Computed values

TiMnCo2Ir2In2 (space group P-4m2) / r2SCAN meta-GGA / Ir 5d electron count per atom (filled states) 8.1 / band center ε_5d − E_F of occupied Ir states -2.84 eV / In 5s electron count per atom (filled states) 1.2 / band center ε_5s − E_F of occupied In states -6.87 eV / In 5p electron count per atom (filled states) 2.6 / band center ε_5p − E_F of occupied In states -3.68 eV
CsNH2SO3 (space group P21/c) / r2SCAN meta-GGA / Cs 5p electron count per atom (filled states) 6.0 / occupied Cs 5p band center relative to the valence band maximum -5.85 eV / N 2p electron count per atom (filled states) 4.3 / occupied N 2p band center relative to the valence band maximum -4.02 eV / H 1s electron count per atom (filled states) 0.5 / occupied H 1s band center relative to the valence band maximum -6.77 eV
ThGeI6 (space group P-31m) / r2SCAN+rVV10 / Th 6d electron count per atom (filled states) 2.3 / Th 5f electron count per atom (filled states) 0.6 / occupied Th 5f band center relative to the valence band maximum -1.36 eV / Ge 4s electron count per atom (filled states) 2.0 / occupied Ge 4s band center relative to the valence band maximum -6.38 eV / Ge 4p electron count per atom (filled states) 1.8
Ba3NbAs3O (space group Pnma) / r2SCAN+rVV10 / As 4p electron count per atom (filled states) 4.4 / occupied As 4p band center relative to the valence band maximum -1.26 eV / O 2p electron count per atom (filled states) 4.9 / occupied O 2p band center relative to the valence band maximum -4.54 eV
BaCaLa2Ni (space group P4/mmm) / r2SCAN meta-GGA / Ni 3d electron count per atom (filled states) 8.9 / band center ε_3d − E_F of occupied Ni states -2.25 eV
Sc2AuAl (space group P4/mmm) / r2SCAN meta-GGA / Sc 3d electron count per atom (filled states) 1.9 / band center ε_3d − E_F of occupied Sc states -2.17 eV / Au 5d electron count per atom (filled states) 9.5 / band center ε_5d − E_F of occupied Au states -5.32 eV / Al 3p electron count per atom (filled states) 2.6 / band center ε_3p − E_F of occupied Al states -2.62 eV
Ni9Zn2Sn (space group P4/mmm) / r2SCAN meta-GGA / Sn 5p electron count per atom (filled states) 3.0 / band center ε_5p − E_F of occupied Sn states -4.63 eV
Sc2Mg (space group Cmcm) / r2SCAN meta-GGA / Sc 3d electron count per atom (filled states) 2.0 / band center ε_3d − E_F of occupied Sc states -0.86 eV
BaHo2ZnO5 (space group Pnma) / r2SCAN meta-GGA / O 2p electron count per atom (filled states) 5.1 / occupied O 2p band center relative to the valence band maximum -2.13 eV
Zr4ZnSn (space group P4/mcc) / r2SCAN meta-GGA / Sn 5p electron count per atom (filled states) 3.0 / band center ε_5p − E_F of occupied Sn states -2.78 eV
Sr2FeTcO6 (space group I4/m) / r2SCAN+U / Fe 3d electron count per atom (filled states) 5.7 / band center ε_3d − E_F of occupied Fe states -6.56 eV / Tc 4d electron count per atom (filled states) 4.6 / band center ε_4d − E_F of occupied Tc states -4.76 eV / O 2p electron count per atom (filled states) 5.1 / band center ε_2p − E_F of occupied O states -3.82 eV
BaZnOS (space group Cmcm) / r2SCAN meta-GGA / Ba 5p electron count per atom (filled states) 5.9 / occupied Ba 5p band center relative to the valence band maximum -11.79 eV / Zn 3d electron count per atom (filled states) 9.9 / occupied Zn 3d band center relative to the valence band maximum -5.82 eV / O 2p electron count per atom (filled states) 5.4 / occupied O 2p band center relative to the valence band maximum -2.22 eV
La4YC10 (space group Fmmm) / r2SCAN meta-GGA / La 5d electron count per atom (filled states) 1.7 / band center ε_5d − E_F of occupied La states -3.74 eV / La 4f electron count per atom (filled states) 0.2 / band center ε_4f − E_F of occupied La states -2.76 eV / Y 4d electron count per atom (filled states) 1.6 / band center ε_4d − E_F of occupied Y states -3.74 eV
V2O3F3 (space group P1) / r2SCAN+U / V 3d electron count per atom (filled states) 2.9 / occupied V 3d band center relative to the valence band maximum -4.07 eV / O 2p electron count per atom (filled states) 4.6 / occupied O 2p band center relative to the valence band maximum -3.45 eV / F 2p electron count per atom (filled states) 5.6 / occupied F 2p band center relative to the valence band maximum -4.81 eV
Ba2PtAg (space group Amm2) / r2SCAN meta-GGA / Ba 5p electron count per atom (filled states) 6.0 / band center ε_5p − E_F of occupied Ba states -14.20 eV / Pt 5d electron count per atom (filled states) 9.5 / band center ε_5d − E_F of occupied Pt states -2.57 eV / Ag 4d electron count per atom (filled states) 9.9 / band center ε_4d − E_F of occupied Ag states -5.20 eV
Ba3As2 (space group I-42d) / r2SCAN+rVV10 / Ba 5p electron count per atom (filled states) 6.0 / occupied Ba 5p band center relative to the valence band maximum -13.27 eV / As 4s electron count per atom (filled states) 1.8 / occupied As 4s band center relative to the valence band maximum -8.87 eV / As 4p electron count per atom (filled states) 5.0 / occupied As 4p band center relative to the valence band maximum -0.93 eV
C2H10AlN (space group P21/c) / r2SCAN+rVV10 / C 2p electron count per atom (filled states) 3.2 / occupied C 2p band center relative to the valence band maximum -4.88 eV
TaCo5Ga4 (space group P4/mmm) / r2SCAN meta-GGA / Ta 5d electron count per atom (filled states) 4.1 / band center ε_5d − E_F of occupied Ta states -2.81 eV / Co 3d electron count per atom (filled states) 7.9 / band center ε_3d − E_F of occupied Co states -2.06 eV / Ga 4s electron count per atom (filled states) 1.1 / band center ε_4s − E_F of occupied Ga states -7.73 eV
PaVI6 (space group P-31m) / r2SCAN+U+rVV10 / Pa 6d electron count per atom (filled states) 2.5 / Pa 5f electron count per atom (filled states) 1.9 / occupied Pa 5f band center relative to the valence band maximum -1.00 eV / V 3d electron count per atom (filled states) 3.7 / occupied V 3d band center relative to the valence band maximum -1.87 eV / I 5p electron count per atom (filled states) 5.2
Ba3Fe2O5Te (space group P4/mmm) / r2SCAN meta-GGA / Te 5s electron count per atom (filled states) 1.8 / occupied Te 5s band center relative to the valence band maximum -9.73 eV / Te 5p electron count per atom (filled states) 5.3 / occupied Te 5p band center relative to the valence band maximum -1.45 eV
ScPtZn4 (space group P6/mmm) / r2SCAN meta-GGA / Sc 3d electron count per atom (filled states) 2.3 / band center ε_3d − E_F of occupied Sc states -2.07 eV / Pt 5d electron count per atom (filled states) 9.2 / band center ε_5d − E_F of occupied Pt states -3.63 eV / Zn 3d electron count per atom (filled states) 10 / band center ε_3d − E_F of occupied Zn states -7.65 eV
BaSO4 (space group P21/c) / r2SCAN meta-GGA / Ba 5p electron count per atom (filled states) 6.0 / occupied Ba 5p band center relative to the valence band maximum -10.02 eV / S 3p electron count per atom (filled states) 1.2 / occupied S 3p band center relative to the valence band maximum -5.75 eV / O 2p electron count per atom (filled states) 5.0 / occupied O 2p band center relative to the valence band maximum -2.52 eV
Ni3MnTe8 (space group C2/m) / r2SCAN+rVV10 / Ni 3d electron count per atom (filled states) 8.8 / band center ε_3d − E_F of occupied Ni states -2.56 eV / Mn 3d electron count per atom (filled states) 5.6 / band center ε_3d − E_F of occupied Mn states -3.41 eV / Te 5s electron count per atom (filled states) 1.9 / band center ε_5s − E_F of occupied Te states -11.73 eV
Ti2Pt2Cu (space group P4/mbm) / r2SCAN meta-GGA / Ti 3d electron count per atom (filled states) 2.9 / band center ε_3d − E_F of occupied Ti states -2.51 eV / Pt 5d electron count per atom (filled states) 8.9 / band center ε_5d − E_F of occupied Pt states -4.40 eV / Cu 3d electron count per atom (filled states) 9.8 / band center ε_3d − E_F of occupied Cu states -2.49 eV